First-principles data

| crystal | symmetry | system | method | remark | result | lab value |
|---|---|---|---|---|---|---|
| PbTiO₂S | P4/mmm, #123 | - | DFT-r2SCAN | - | calculated band gap 0.35 eV | - |
| ordered Ta₀.₅Nb₀.₅Bi | Pc, #7 | - | DFT-PBEsol | - | density 12.85 g/cm³; mean distance to the nearest neighbour 2.847 Å; lattice constant a 5.380 Å; lattice constant b 5.380 Å; lattice constant c 6.736 Å; β of the conventional cell 113.5 ° | - |
| Ti₃Ni₃Al₂ intermetallic | Pm, #6 | - | DFT-PBEsol | - | density of states within about 0.2 eV of the Fermi level 0.881 states/eV per atom | - |
| hafnium molybdenum nitride HfMoN₂ | P3̄m1, #164 | +3% equibiaxial strain in (0001) | DFT (LDA) | - | calculated band gap 0.00 eV | - |
| tantalum pentoxide (Ta₂O₅) | Pmm2, #25 | under +0.75% shear between [001] and [100] | optB88-vdW | - | mean electron mass 0.57 m_e | - |
| calcium fluoride (CaF₂) | Fm3̄m, #225 | -1% equibiaxial strain in (001) | DFT-PBEsol | - | lowest optical phonon at the zone centre (negative if imaginary) 263.3 cm⁻¹ | - |
| HfGeSi₂O₈ | Imm2, #44 | - | SevenNet-l3i5+D3(BJ) (machine-learned potential) | - | volume 9.5 Å³/atom | - |
| yttrium scandium nitride YSc₆N₇ | R3̄m, #166 | -1.5% equibiaxial strain in (0001) | DFT-PBEsol | - | density of states within about 0.4 eV of the Fermi level 0.046 states/eV per atom; energy relative to the unstrained cell 8.107 meV/atom; mean in-plane stress, positive in tension -7.379 GPa | - |
| AlB₂N₃ | Cm, #8 | under 12 GPa pressure | GW (G0W0 from PBE) | - | calculated smallest direct gap 4.731 eV | - |
| ordered Mg₀.₆₂₅Cd₀.₃₇₅S | P4̄, #81 | - | WC | - | volume 23.7 Å³/atom | - |
| orthorhombic dicobalt silicide | - | ferromagnetic | RPBE | doubtful: it includes the strain energy of another functional's geometry | energy of formation -0.39 eV/atom | Co2Si (Co2Si type, orthorhombic, Pnma): formation enthalpy = -27.6 kcal/mol |
| chromium disulfide (CrS₂) | P3̄m1, #164 | +0.8% equibiaxial strain in (0001) | rev-vdW-DF2 | - | density of states within about 0.2 eV of the Fermi level 0.665 states/eV per atom; mean Fermi velocity 2.733 10⁵ m/s; spin polarisation near the Fermi level 85.43 %; largest spin moment on one atom 2.326 μB; energy relative to the unstrained cell 0.864 meV/atom; mean in-plane stress, positive in tension 1.204 GPa | - |